With r²SCAN+rVV10, we obtain for the (241) surface of Ca3MgTe4 (Cmmm) (ending in CaMgTe2 (out of Ca3MgTe4) over Ca3MgTe4, from the bulk band edges) an electron affinity of 3.00 eV.
With HSE06, we obtain for the (60-1) surface plane of SrBi2O4 (C2/m, monoclinic) (top layer Bi, then O (out of 4 O), half a layer of O, Bi, Sr, Bi, half a layer of O, 3 O (out of 4 O), Bi and Sr, from the bulk band edges) an electron affinity of 1.80 eV.